First-principles data

r2SCAN+U shifted to the HSE06 gap run on monoclinic FeOF (iron(III) oxyfluoride) (space group P2₁) finished: photon energy at which the direct absorption coefficient reaches 1 μm⁻¹ = 3.68 eV, theoretical absorption edge offset above E_g = 0.16 eV, photon energy at which the direct absorption coefficient reaches 10 μm⁻¹ = 3.78 eV, direct absorption coefficient at 589 nm = 0.00 per μm, maximum theoretical PV efficiency for a 0.5-micrometer-thick absorber (direct absorption only) = 0.6 %
r²SCAN run on tetragonal Zn₂TiO₄ (dizinc titanate) (space group P4₃22) finished: average atomic basin volume of zinc from Bader analysis = 9.6 Å^3, average atomic basin volume of titanium from Bader analysis = 6.8 Å^3, average atomic basin volume of oxygen from Bader analysis = 12.3 Å^3
r2SCAN+rVV10 run on V4SbTe8 (space group F-43m) finished: V magnetic moment = 2.05 μB, Sb magnetic moment = 0.05 μB
r2SCAN shifted to the HSE06 gap with spin–orbit coupling run on K3BiSc2Se6 (space group C2/m) finished: photon energy at which the direct absorption coefficient reaches 1 μm⁻¹ = 2.82 eV, theoretical absorption edge offset above E_g = 0.09 eV, photon energy at which the direct absorption coefficient reaches 10 μm⁻¹ = 2.83 eV, direct absorption coefficient at 589 nm = 0.00 per μm, maximum theoretical PV efficiency for a 0.5-micrometer-thick absorber (direct absorption only) = 6.5 %
r²SCAN run on Na4US5 (space group I4/m) finished: ΔE(VB1–VB2) = 0.12 eV
r2SCAN+rVV10 run on RbNaCaCl4 (space group Imma) finished: EFG V_zz (Rb) = -5.76 ×10²¹ V/m², quadrupole asymmetry parameter for rubidium = 0.11, Rb quadrupolar coupling magnitude = 18.6 MHz, position of the highest-frequency peak in the rubidium NQR spectrum = 9.32 MHz, EFG V_zz (Na) = 1.04 ×10²¹ V/m², quadrupole asymmetry parameter for sodium = 0.36
r²SCAN run on Sr2Pd5Ga4 (space group Fmmm) finished: unscreened Drude ħω_p = 3.46 eV, lowest principal unscreened plasma frequency = 2.66 eV, lowest-energy plasmon = 12.15 eV, plasmonic figure of merit −ε′/ε″ at 633 nm = 0.63, solar absorptance at zero transmittance = 38 %, visible light transmittance of a 10 nm film = 41 %
r2SCAN+rVV10 run on monoclinic MoNb₂S₄Se₂ (space group Cm) finished: average atomic basin volume of niobium from Bader analysis = 12.6 Å^3, average atomic basin volume of molybdenum from Bader analysis = 13.9 Å^3, average atomic basin volume of selenium from Bader analysis = 23.9 Å^3, average atomic basin volume of sulfur from Bader analysis = 23.3 Å^3
r2SCAN+rVV10 run on Y4InTe3 (space group Cmmm) finished: K_0 = 60 GPa
r²SCAN run on trigonal Ga₆NNb₁₀ (space group P3̄1m) finished: EFG V_zz (Ga) = -6.84 ×10²¹ V/m², quadrupole asymmetry parameter for gallium = 0.85, Ga quadrupolar coupling magnitude = 28.3 MHz, position of the highest-frequency peak in the gallium NQR spectrum = 15.7 MHz, EFG V_zz (N) = -0.13 ×10²¹ V/m², quadrupole asymmetry parameter for nitrogen = 0.00
r2SCAN+rVV10 run on Rb2NaTmCl6 (space group Fm-3m) finished: ΔE(VB1–VB2) = 0.00 eV
r2SCAN+rVV10 run on monoclinic As₂Ba₂Si (space group P2₁/c) finished: mean energy of the filled arsenic 4p states measured from the valence band edge = -2.07 eV
r2SCAN+rVV10 run on monoclinic Br₂I₂Np (space group P2/m), 237Np Mössbauer spectrum finished: isomer shift at Np nuclei (NpAl₂ standard) = 3 mm/s
HSE06 run on trigonal N₂SeU₂ (space group P3̄m1) finished: theoretical smallest direct gap = 1.13 eV
r²SCAN run on Sc3Fe7Al2 (space group R-3m) finished: Al magnetic moment = -0.13 μB
r²SCAN run on La3Ir2PdSn3 (space group P-62m) finished: K_0 = 103 GPa
r2SCAN shifted to the HSE06 gap run on monoclinic Ca₃MgN₆U₂ (space group C2/m) finished: n at 589 nm along the indicatrix axis 4° from the crystallographic c axis = 2.49, refractive index for 589 nm light polarised at an angle of 5° to the b-axis = 2.64, refractive index at 589 nm for light polarized almost perpendicular to the bc plane = 2.71
r²SCAN run on monoclinic As₂LiNa₂ (space group C2/m) finished: unscreened Drude ħω_p = 2.93 eV, lowest principal unscreened plasma frequency = 2.05 eV, lowest-energy plasmon = 1.71 eV, transparency bandwidth above the plasmon resonance = 0.41 eV, solar absorptance at zero transmittance = 67 %, visible light transmittance of a 10 nm film = 66 %
r²SCAN run on trigonal S₃ScSr₂ (space group P3̄m1) finished: Sc quadrupolar coupling magnitude = 1.41 MHz, position of the highest-frequency peak in the scandium NQR spectrum = 0.302 MHz
r2SCAN+U run on Mn5Ti3O16 (space group Cm) finished: pressure coefficient of the band gap dE_g/dP = 21.8 meV/GPa, theoretical band gap volume deformation potential = -3.13 eV, theoretical direct band gap deformation potential ∂E_g,dir/∂ln V = -3.23 eV, d(log moment)/d(log volume) = 0.59, bulk modulus = 144 GPa
r²SCAN run on tetragonal Ag₅Ca₂Zn₂ (space group P4/mmm) finished: volume-normalised absorption cross-section of a small spherical particle in water over 400–700 nm = 26 μm²/μm³, volume-normalised absorption cross-section of a small spherical particle in water over 700–1350 nm = 2.3 μm²/μm³
r2SCAN+rVV10 run on monoclinic CrKRbS₃ (space group C2/c) finished: CBM effective mass = 1.90 mₑ
r²SCAN run on Y3CuGe3 (space group C2/m) finished: modulus of rigidity (G) = 59.7 GPa, elastic modulus = 146 GPa, ν = 0.22, density ρ = 6.21 g/cm³, bulk modulus = 88.0 GPa, elastic anisotropy (universal index) = 0.25
r2SCAN+U run on triclinic AgF₆Mo (space group P1̄) finished: effective mass of electrons at an angle of 5° to the crystallographic b axis = 5.4 mₑ, effective mass m_n* for electrons 24° away from [11̄1] = 12 mₑ, effective mass of electrons at an angle of 10° to the normal of the (100) plane = 26 mₑ
r2SCAN+U run on trigonal Ba₃Fe₂NpO₉ (space group P3̄m1) finished: abs(m_spin) on Fe (SOC) = 3.87 μB, abs(m_spin) on Np (SOC) = 1.08 μB
r²SCAN run on orthorhombic Mn₂Sn₇Sr₃ (space group Cmmm), 119Sn Mössbauer spectrum finished: mean isomer shift δ with respect to CaSnO₃ or SnO₂ = 2.24 mm/s
r²SCAN run on orthorhombic B₂Ca₃N₄ (space group Immm) finished: EFG V_zz (B) = -3.47 ×10²¹ V/m², quadrupole asymmetry parameter for boron = 0.03, B quadrupolar coupling magnitude = 3.40 MHz, position of the highest-frequency peak in the boron NQR spectrum = 1.70 MHz, EFG V_zz (N) = -1.73 ×10²¹ V/m², quadrupole asymmetry parameter for nitrogen = 0.41
r²SCAN run on cubic CuNi₂Se₄ (space group Fd3̄m) finished: CIELAB lightness L* = 77, CIELAB a* = -1, b* (CIELAB color) = 3, chroma (C*_ab) = 3
r²SCAN run on hexagonal Mg₁₅V (space group P6̄m2) finished: V 3d orbital occupancy per atom = 4.2, normalized first moment of the occupied V 3d projected density of states about E_F = -1.05 eV
r²SCAN run on KLi2ScCl6 (space group R3) finished: density of states effective mass for electrons = 28 mₑ, effective conduction band density of states (300 K) = 3.7e+21 cm⁻³, energy difference between the first and second conduction bands = 0.01 eV, hole effective mass = 9.7 mₑ, density of states effective mass of holes = 21 mₑ, effective density of states in the valence band at room temperature = 2.3e+21 cm⁻³
r²SCAN run on monoclinic Ag₂AuMg₂ (space group C2/m) finished: C44 = 53.2 GPa, C55 = 28.1 GPa, C66 = 57.9 GPa, C15 = 18.3 GPa, C25 = -6.3 GPa, C35 = -10.5 GPa
r²SCAN run on hexagonal Ca₄O₉Ta₂ (space group P6₃/m) finished: electron effective mass in the ab plane = 1.6 mₑ, electron effective mass along the c axis = 10 mₑ